First-principles data

At the r2SCAN+rVV10 level, CsTl₂TaTe₄ in I4̄2m, no. 121 shows a bulk elastic modulus of 18 GPa.